DFT results

## unsupported 6-cation-layer HfO₂ (001) slab cleaved from the monoclinic P21/c phase, 1 Ti_Hf in a bare 2×1 cell of 53 Å², dopants in the first cation layer
r²SCAN on r²SCAN+rVV10 geometries results
remark: the same calculation in r2SCAN+rVV10 missed its lab check; includes a lasting rearrangement of the host
E_seg (vs. middle of the film, negative = favorable): -0.865 eV per Ti